DFT results

Q: What does r²SCAN give for Ag3F8 (C2/m)?
A: The mass loss as F2 in the first decomposition step is 2.2 %.

Q: What does r²SCAN give for AgBaF5 (P-1, triclinic)?
A: The mass loss as F2 in the first decomposition step is 5.6 %.